{"formula": "amorphous In-Zn oxide (In:Zn = 2:1)", "case": "H atom (neighbours Zn at 1.60 Å (which has 3 O), Zn at 1.62 Å (3 O); nearest O at 2.44 and 2.69 Å) at an O vacancy holding two H (charge 0; as two H on metals; the missing O was bonded to 1 In and 2 Zn; nearest metals Zn at 2.0 Å, In at 2.1 Å, Zn at 2.3 Å, In at 3.4 Å and In at 3.4 Å)", "xc": "LAK on r2SCAN geometries", "remark": "such values missed their lab check, which had only other elements; a learned potential made the glass", "C_Q(²H) [MHz]": 0.066, "quadrupolar asymmetry": 0.74}